Simulation summary

HSE06 ΔSCF on r²SCAN+rVV10 geometries run on amorphous HfO2 bearing 6.7 OH groups per square nanometer, Al atom (bonded to C and 2 Cl, and to 2 O of the surface) of intact adsorbed AlMeCl2, surface coverage 0.84 nm⁻² (remark: its lab check passed, but had no case like this; one small patch, and a learned potential made the glass; partly dissociated, with a bond stretched by over 18%; its calibration, in a metal, may not carry over) finished: core-level Al 2p3/2 binding energy (from the vacuum level of the adsorbate-free surface, calibrated to one measured line) = 78.55 eV
rev-vdW-DF2 run on H-transfer step from adsorbed Rh(CH2CHCH2)3 to the Rh(111) surface, Rh(CH2CHCH2)3* → Rh(CH2CHCH2)2(CH2CHCH)* + H* (remark: this method puts whole depositions too far uphill) finished: reaction energy (each species adsorbed separately) = -1.83 eV
r2SCAN meta-GGA run on Ru substituting for W at the (211) twin boundary in C11b WSi2, substituting on the most open W site, one solute atom per 0.85 nm² (remark: not checked against measurements) finished: segregation energy from a substitutional site in bulk WSi2 (negative if bound) = -0.36 eV
optB88-vdW//rev-vdW-DF2 run on Co(N,N'-dimethylacetamidinato)* → Co* + N,N'-dimethylacetamidinate* on the (0001) surface of Co, Me-amd: N,N'-dimethylacetamidinate (remark: the same calculation in rev-vdW-DF2 missed its lab check; the saddle has no imaginary mode on a rigid slab) finished: activation barrier from the adsorbed reactant = 0.20 eV